Calculations on Cs3NaCr2Br9 [P-3m1] with r²SCAN+U+rVV10 shifted to the HSE06 gap yield a theoretical absorption edge offset above E_g of 0.02 eV, a direct optical absorption onset E_onset at 10 μm⁻¹ of 0.56 eV, a linear absorption coefficient (direct transitions, 589 nm) of 5.4 per μm and a η_max of an ideal 0.5 μm thick solar cell (direct transitions only) of 9.4 %.

Calculations on Ba2PuO5 [C2/c] with r2SCAN yield an energy above the convex hull of 0.0 meV/atom, a cohesive energy of 5.73 eV per atom, a density of 6.92 g/cc and a formation energy E_f calculated with spin–orbit coupling (SOC) of -3.102 eV per atom.

Calculations on La2Cu3Ag [Fmmm] with r2SCAN yield a reflectivity at 450 nm of 45 %, a reflectivity at 550 nm of 54 %, a reflectivity at 633 nm of 75 % and a reflectivity at 650 nm of 77 %.

Calculations on ScRuH [Pmma] with r2SCAN yield a partial DOS of Sc 3d states at E_F per eV and Sc atom of 0.10, a partial DOS of Ru 4d states at E_F per eV and Ru atom of 0.29 and a partial DOS of H 1s states at E_F per eV and H atom of 0.011.

With r2SCAN, we obtain for SrCaAu4Sn2 [R-3m] an E_form of -0.57 eV per atom.

With r2SCAN, we obtain for CaMgCu2Ge2 [P-3m1] an average net Bader charge per Ca atom of 1.39 e, an average net Bader charge per Mg atom of 1.62 e, an average net Bader charge per Cu atom of -0.51 e and an average net Bader charge per Ge atom of -1.00 e.

Calculations on VW4Cr3 [P4/mmm] with r2SCAN yield a real part of the dielectric constant at a wavelength of 633 nm of 5.5 and an ε_2 at 633 nm of 29.

Calculations on La3Pd4Ge2 [C2/m] with r2SCAN yield an elastic tensor component C46 of -2.3 GPa.

With r2SCAN, we obtain for La8Rh3Ir [Cm] a 5d orbital population per Ir atom (occupied states) of 7.9 and an Ir 5d-band center vs. E_F (occupied states) of -2.88 eV.

Calculations on In8Sn3Bi2 [C2/m] with r2SCAN yield a partial DOS of In 5s states at E_F per eV and In atom of 0.13, a partial DOS of In 5p states at E_F per eV and In atom of 0.29, a partial DOS of Sn 5s states at E_F per eV and Sn atom of 0.079, a partial DOS of Sn 5p states at E_F per eV and Sn atom of 0.46, a partial DOS of Bi 6s states at E_F per eV and Bi atom of 0.044 and a partial DOS of Bi 6p states at E_F per eV and Bi atom of 0.47.

With GW (G0W0@r²SCAN), we obtain for Sr2GeO4 (strontium orthogermanate) [Ama2] a theoretical E_g of 5.95 eV.

Calculations on Ni2CoSb [P4/mmm] with r2SCAN yield a total magnon bandwidth W_mag of 147 meV.

Calculations on CaLaCrTaO6 [Pc] with r²SCAN+U yield a Ta-site V_zz of -13.5 ×10²¹ V/m², an asymmetry parameter of the electric field gradient at Ta of 0.71, a magnitude of e²qQ/h at the Ta site of 1039 MHz and a Ta NQR frequency ν_NQR (highest line) of 211 MHz.

Calculations on Zr6Co2Sn [Immm] with r2SCAN yield an avg. Bader vol. (Zr) of 18.6 Å^3, an avg. Bader vol. (Co) of 20.8 Å^3 and an avg. Bader vol. (Sn) of 30.4 Å^3.

Calculations on NaRaScSi2O7 [P21/m] with r2SCAN yield an avg. Bader vol. (Na) of 9.6 Å^3, an avg. Bader vol. (Ra) of 25.7 Å^3, an avg. Bader vol. (Sc) of 8.3 Å^3, an avg. Bader vol. (Si) of 2.8 Å^3 and an avg. Bader vol. (O) of 16.3 Å^3.

With r2SCAN, we obtain for La2CuSn [P21/m] a shear modulus μ of 24.0 GPa, a Young modulus of 62.4 GPa, a Poisson ratio of 0.30, a density of 6.54 g/cc, an incompressibility K of 52.2 GPa and a universal anisotropy of 0.41.

Calculations on Ge2TeSe [Pm] with HSE06 yield a theoretical E_g of 0.20 eV.

Calculations on Co5Pt4 [I4/mmm] with r2SCAN yield a 3d orbital population per Co atom (occupied states) of 7.6, a Co 3d-band center vs. E_F (occupied states) of -2.89 eV, a 5d orbital population per Pt atom (occupied states) of 9.0 and a Pt 5d-band center vs. E_F (occupied states) of -3.69 eV.

With r²SCAN+U, we obtain for MgAl4VO8 [R3m] an elastic tensor component C11 of 362 GPa, an elastic tensor component C12 of 124 GPa, an elastic tensor component C13 of 118 GPa, an elastic tensor component C33 of 371 GPa, an elastic tensor component C44 of 90.6 GPa and an elastic tensor component C14 of 30.5 GPa.

With r2SCAN, we obtain for Hf3Zr3TiN8 [R-3m] an ε″ (interband, 0.5 eV) of 29, an ε″ (interband, 0.75 eV) of 12, an ε″ (interband, 1 eV) of 7.4, an ε″ (interband, 1.25 eV) of 7.3, an ε″ (interband, 1.5 eV) of 5.5 and an ε″ (interband, 2 eV) of 1.4.

With r2SCAN, we obtain for L10 CuAu [P4/mmm] a L* of 84, a CIELAB a* (+ red, − green) of 1, a CIELAB b* of 11 and a C* of 11.

With r2SCAN, we obtain for MgZn6Ga12 [R-3] an intraband plasma frequency of 5.64 eV, a √⟨v_F²⟩ of 8.31 ×10⁵ m/s, a ρ_0 × λ of 13.6 ×10⁻¹⁶ Ω m², a lowest free-carrier plasma energy of 5.51 eV, a largest principal value of ω_p of 5.70 eV and a resistivity scaling figure of merit ρλ for the best axis of 13.4 ×10⁻¹⁶ Ω m².

With r2SCAN, we obtain for Ti3Ru4In [R-3m] an ε″ (interband, 0.5 eV) of 34, an ε″ (interband, 0.75 eV) of 9.0, an ε″ (interband, 1 eV) of 8.6, an ε″ (interband, 1.25 eV) of 18, an ε″ (interband, 1.5 eV) of 27 and an ε″ (interband, 2 eV) of 37.

With r²SCAN+rVV10, we obtain for Sr2AgAuBi2 [P-6m2] a maximum ρλ over the transport axes of 865 ×10⁻¹⁶ Ω m².

With r²SCAN+rVV10 shifted to the HSE06 gap, we obtain for PaSbS4 [C2/m] a refractive index n (λ → ∞) of 2.86, an ε_inf of 8.19, an index of refraction n for 589 nm light of 3.22, a static electronic birefringence of 0.647, a Δn at 589 nm of 0.900 and a direct optical absorption onset E_onset at 1 μm⁻¹ of 2.32 eV.

Calculations on K3YSi2O7 [P63/mmc] with r2SCAN yield a density of 3.05 g/cc.

With r2SCAN, we obtain for Ti2CoIr2AgAl2 [P-4m2] an average net Bader charge per Ti atom of 1.50 e, an average net Bader charge per Co atom of -0.57 e, an average net Bader charge per Ir atom of -2.71 e, an average net Bader charge per Ag atom of -0.74 e and an average net Bader charge per Al atom of 1.86 e.

Calculations on Ba(NH3)(BH4)2 [Pnma] with r2SCAN yield an elastic tensor component C44 of 9.2 GPa, an elastic tensor component C55 of 8.6 GPa and an elastic tensor component C66 of 9.7 GPa.

Calculations on Ho5Si3B [P63/mcm] with r2SCAN yield a maximum ρλ over the transport axes of 45.2 ×10⁻¹⁶ Ω m².

With r2SCAN, we obtain for Th2ZrB6C3 [P6/mmm] an unscreened plasma energy of the conduction electrons of 3.32 eV, a minimum unscreened plasma energy over polarizations of 3.11 eV, an energy of the lowest plasmon mode of 17.41 eV, a total solar absorptance of an opaque surface of 46 %, a T_lum (film thickness 10 nm) of 35 % and a bandwidth of hyperbolic dispersion of 0.00 eV.

Calculations on Ga2V4O9 [C2/c] with r²SCAN+U yield a 4s orbital population per Ga atom (occupied states) of 0.5, an occupied Ga 4s band center relative to the valence band maximum of -7.67 eV, a 4p orbital population per Ga atom (occupied states) of 0.7, an occupied Ga 4p band center relative to the valence band maximum of -5.88 eV, a 3d orbital population per V atom (occupied states) of 3.1 and an occupied V 3d band center relative to the valence band maximum of -2.43 eV.

Calculations on La8FeAg2 [C2/m] with r2SCAN yield a 5d orbital population per La atom (occupied states) of 2.3, a La 5d-band center vs. E_F (occupied states) of -1.16 eV, a 4f orbital population per La atom (occupied states) of 0.1, a La 4f-band center vs. E_F (occupied states) of -0.86 eV, a 3d orbital population per Fe atom (occupied states) of 6.6 and a Fe 3d-band center vs. E_F (occupied states) of -2.29 eV.